Formula  Symmetry  System  Method  Remark  Result
YBi2O4Br  P4/mmm, no. 123  S-for-Br substitution, 1 in 4  GGA-PBEsol  -  ΔE_sub 2.49 eV
Cd3SSeTe  P3m1  Sb substituting for Te, 1 in 4  GGA-PBEsol  -  a-axis length 4.298 Å; c-axis lattice parameter 10.80 Å; avg. dopant–NN distance (4 neighbors) 2.743 Å; relative variation of the volume per atom -0.462 %
TaNiSi2  Pmn21  (100) surface, 8.2 Å film  rev-vdW-DF2  -  density of states within about 0.2 eV of the Fermi energy 0.442 states/eV per atom
Mg4GeSiO8  P3m1  neutral Ge interstitial, 28-atom cell  DFT-LDA  -  calculated widest band gap in the vicinity of the Fermi level 1.347 eV; calculated E_LUMO − E_HOMO 1.347 eV
ordered Na0.5Li0.5Cl  P4/mmm, no. 123  -  PET-OMAD-S+D3(BJ) (machine-learned potential)  -  formation enthalpy -1.92 eV per atom
ordered Mg0.5Zn0.5O  P3m1, no. 156  neutral Cu at an interstitial site, 32-atom cell  GGA-PBE  -  displacement d_max of the most displaced host atom 0.980 Å
B20 chromium monosilicide  -  (0 0 1) face, 11.4 Å film  r²SCAN  doubtful  density of states within about 0.2 eV of the Fermi energy 0.939 states/eV per atom
half-Heusler lithium zinc phosphide  -  (1 1 0) face, 14.2 Å film  GGA-PBE  -  average nearest-neighbor distance 2.452 Å; film thickness (nucleus to nucleus) 12.58 Å; shortest interatomic distance d_min 2.365 Å
CoAl3  R-3m, no. 166  (11-20) face, 4.2 Å film  DFT-LDA  -  density of states within about 0.2 eV of the Fermi energy 0.967 states/eV per atom; DOS spin polarization near E_F -37.84 %; highest spin magnetic moment among all atomic sites 1.319 μB
Mg4HfZrO8  C2/m  neutral Hf-on-Mg antisite (4-fold site), 28-atom cell  rev-vdW-DF2  -  calculated widest band gap in the vicinity of the Fermi level 3.670 eV; calculated E_LUMO − E_HOMO 0.149 eV
Al5InSe4S2  -  sheet  r²SCAN  -  formation enthalpy -0.84 eV per atom
ordered Cd0.5Zn0.5S  P3m1, no. 156  neutral Cd-on-Zn antisite defect, 36-atom cell, from the pure elements  optB88-vdW  doubtful: it includes the strain energy of another functional's geometry  defect formation enthalpy ΔH_f 0.44 eV
Hf6Te5SeS6  -  free-standing 2D crystal  GGA-PBEsol  -  formation enthalpy -1.22 eV per atom
In2AsSb  P3m1  (11-20) surface, 8.9 Å film  HSE  -  valence band maximum below the vacuum level 5.26 eV
ScSn3  P6_3/mmc, no. 194  neutral Sc vacancy, 24-atom cell, Sc-rich  r²SCAN  doubtful: it includes the strain energy of another functional's geometry  defect formation enthalpy ΔH_f 1.28 eV
Al  -  (001) film, about 10 Å thick  WC  -  density of states within about 0.2 eV of the Fermi energy 0.476 states/eV per atom